Simulation summary

Calculations on the (001) surface of CoAl4 (space group I4/m) (7.5 Å film) with DFT-LDA yield a work function of 4.3 eV.
With DFT (PBEsol), we obtain for the (110) surface of orthorhombic nickel monosilicide (space group Pnma) (4.2 Å film) a work function of 4.9 eV. As measured, NiSi (Pnma) has a work function of 4.82 eV.
With r2SCAN+rVV10, we obtain for an ultrathin sheet of TlGaSeTe (space group P-3m1) (2 layers) a work function of 4.6 eV.
With WC, we obtain for an ultrathin sheet of ZnCoBr4 a work function of 5.9 eV.